Computed values

Ca3Ga2N4 (C2/m), at 300 K by r2SCAN meta-GGA -> frequency below which heat is carried (50%) 80 cm-1, frequency below which heat is carried (90%) 225 cm-1
Ba3(BO3)P (P6_3/mmc, No. 194), at 300 K by r2SCAN meta-GGA -> frequency below which heat is carried (50%) 38 cm-1, frequency below which heat is carried (90%) 165 cm-1
SrFeRuO6 (P312, No. 149), at 600 K by r2SCAN+U -> frequency below which heat is carried (50%) 74 cm-1, frequency below which heat is carried (90%) 229 cm-1
BaAuSF (Cmme, No. 67), at 300 K by r2SCAN meta-GGA -> frequency below which heat is carried (50%) 31 cm-1, frequency below which heat is carried (90%) 105 cm-1